Calculated properties

At the r2SCAN with independent particles and r2SCANh's gap, at long wavelengths level, ordered MgSnAs0.5P1.5 (#5) (gap: own, wavelength: 1550, thickness: 500) shows a static refractive index in the independent-particle approximation of 2.85 and an IPA birefringence Δn(0) in the static limit of 0.038.
According to r2SCAN+rVV10 with independent particles and HSE06's gap, at long wavelengths, Ti3GeO8 (Cmmm) (gap: HSE06, wavelength: 589, thickness: 500) has a static refractive index in the independent-particle approximation of 2.33 and an IPA birefringence Δn(0) in the static limit of 0.163.
At the r2SCAN with independent particles and HSEsol's gap, at long wavelengths level, ordered Mg0.5Hg0.5Se (#31) (gap: own, wavelength: 589, thickness: 500) shows a static refractive index in the independent-particle approximation of 2.557 and an IPA birefringence Δn(0) in the static limit of 0.069.
According to r2SCAN+U with independent particles and HSE06's gap, at long wavelengths, MgNi4O8 (#166) (gap: HSE06, wavelength: 496, thickness: 200) has a static refractive index in the independent-particle approximation of 2.57 and an IPA birefringence Δn(0) in the static limit of 0.438.
According to r2SCAN with independent particles and HSE06's gap, at long wavelengths, lithium niobite (LiNbO2) (#194) (gap: HSE06, wavelength: 800, thickness: 500) has a static refractive index in the independent-particle approximation of 2.773 and an IPA birefringence Δn(0) in the static limit of 0.948.
At the r2SCAN with independent particles and HSE06's gap, at long wavelengths level, ordered CdGe0.5Si0.5P2 (#82) (gap: HSE06, wavelength: 589, thickness: 500) shows a static refractive index in the independent-particle approximation of 3.11 and an IPA birefringence Δn(0) in the static limit of 0.011.
At the r2SCAN with independent particles and r2SCANh's gap, at long wavelengths level, Ga2SiTe (#122) (gap: own, wavelength: 589, thickness: 500) shows a static refractive index in the independent-particle approximation of 3.346 and an IPA birefringence Δn(0) in the static limit of 0.033.
At the r2SCAN with independent particles and HSE06's gap, at long wavelengths level, K2CuSb (#63) (gap: HSE06, wavelength: 589, thickness: 500) shows a static refractive index in the independent-particle approximation of 2.52 and an IPA birefringence Δn(0) in the static limit of 0.365.
At the r2SCAN with independent particles and r2SCANh's gap, at long wavelengths level, Li2Ta4O11 (#167) (gap: own, wavelength: 589, thickness: 500) shows a static refractive index in the independent-particle approximation of 2.10 and an IPA birefringence Δn(0) in the static limit of 0.067.
At the r2SCAN+U with independent particles and r2SCAN+U's gap, at long wavelengths level, Sc3VO6 (#206) (gap: own, wavelength: 589, thickness: 50) shows a static refractive index in the independent-particle approximation of 2.13 and an IPA birefringence Δn(0) in the static limit of 0.000.
At the r2SCAN+U with independent particles and HSE06's gap, at long wavelengths level, CuFeO3 (#148) (gap: HSE06, wavelength: 589, thickness: 200) shows a static refractive index in the independent-particle approximation of 3.15 and an IPA birefringence Δn(0) in the static limit of 0.095.
At the r2SCAN with independent particles and HSE06's gap, at long wavelengths level, Ag2BeSiTe4 (#82) (gap: HSE06, wavelength: 589, thickness: 500) shows a static refractive index in the independent-particle approximation of 2.924 and an IPA birefringence Δn(0) in the static limit of 0.029.
According to r2SCAN with independent particles and HSE06's gap, at long wavelengths, Cu2GaBS4 (I-4) (gap: HSE06, wavelength: 589, thickness: 500) has a static refractive index in the independent-particle approximation of 2.61 and an IPA birefringence Δn(0) in the static limit of 0.013.
According to r2SCAN with independent particles and G0W0's gap, at long wavelengths, PbSb2O6-type calcium metaantimonate (gap: G0W0, wavelength: 589, thickness: 500) has a static refractive index in the independent-particle approximation of 1.76 and an IPA birefringence Δn(0) in the static limit of 0.059.
According to r2SCAN with independent particles and HSE06's gap, at long wavelengths, Ba3Hf2O7 (#139) (gap: HSE06, wavelength: 589, thickness: 500) has a static refractive index in the independent-particle approximation of 1.981 and an IPA birefringence Δn(0) in the static limit of 0.023.
According to r2SCAN with independent particles and r2SCAN's gap, at long wavelengths, Cs4HfO4 (#14) (gap: own, wavelength: 532, thickness: 500) has a static refractive index in the independent-particle approximation of 1.81 and an IPA birefringence Δn(0) in the static limit of 0.020.